Calculated properties

At the bond-order (force field) level, hexagonal CdSe ((0001) in-plane biaxial strain of +0.8%) shows an energy relative to the unstrained cell of 0.926 meV/atom and a mean in-plane stress, positive in tension of 0.694 GPa.
According to DFT-PBEsol, CrNiSe2 (P-3m1) has a volume of 16 Å³/atom.
At the DFT-PBE level, δ-TiH2 (Fm-3m) shows a lattice constant a of 4.420 Å, a density of 3.836 g/cm³ and a mean distance to the nearest neighbour of 1.914 Å. Experiment gives TiH2 (Fm-3m) a = 4.458 Å (fcc, X-ray diffraction) and a density of 3.75 g/cm³ (fcc).
According to DFT-PBE, Mn3Ga (P21/m) (+1% biaxial strain in the (010) plane, other dimensions held) has a mean distance to the nearest neighbour of 2.495 Å, a shortest distance from Ga to its first shell of neighbours of 2.542 Å and a longest distance from Ga to its first shell of neighbours of 2.688 Å.
At the DFT-PBEsol level, Mg2Al5 (I4/mmm) (-2.4% uniaxial strain along [110]) shows a calculated band gap of 0.0 eV.
At the DFT (r2SCAN) level, Hf<sub>2</sub>CrN<sub>3</sub> (C2/m) (Immm ordering) shows a density of states within about 0.4 eV of the Fermi level of 0.271 states/eV per atom, a spin polarisation near the Fermi level of -0.55 % and a largest spin moment on one atom of 2.823 μB.
According to DFT-PBEsol, Mo2N (I41/amd) (-0.75% uniaxial strain along [100]) has a calculated band gap of 0.0 eV. Experiment gives unstrained Mo2N (phase not stated) a band gap of 0 eV (a metal, no gap).
According to SevenNet-0 (machine-learned potential), Ag<sub>4</sub>PdNiSn<sub>2</sub> (Pm) ((001) in-plane biaxial strain of +3%) has a volume of 18 Å³/atom.